Calculated properties

Calculations on Tl_Sn (site 1 of 4) in ordered Sn0.5Ge0.5S0.25Se0.75 (space group Pm) (25% Tl) with LDA yield a theoretical HOMO-LUMO gap of 0.000 eV.
Calculations on Mg2CdZnO4 (space group Pmm2) with PBE (remark: doubtful: it includes the strain energy of another functional's geometry) yield a ΔEf of -1.84 eV per atom.
Calculations on GaInMgO4 (space group R3m) with PW91 yield a theoretical widest gap in the density of states around EF of 2.129 eV and a theoretical HOMO-LUMO gap of 2.129 eV.
Calculations on Cu2Ti (001) (space group Cmcm) (8.7 Å film) with LDA yield a WF of 4.82 eV.
With PBEsol, we obtain for ZrTaSiGe (space group Pmmm) a DOS near EF (about ±0.4 eV) of 0.505 states/eV per atom.
Calculations on CoGeNiSi (100) (space group P21) (9.2 Å film) with PBE yield a WF of 4.67 eV.
With r²SCAN, we obtain for P_S in shandite Rh3S2Sn2 (space group R-3m) (1 in 8) a lattice parameter a of 5.673 Å, a c of 13.38 Å, a mean distance between the dopant and its 3 nearest neighbours of 2.271 Å and an atomic volume change ΔΩ/Ω0 of -0.248 %.
With PBEsol, we obtain for O_i⁰ in ordered MgIn0.5Ga1.5O4 (space group R-3m) (28-atom cell) a maximum atomic displacement in the host lattice of 0.826 Å.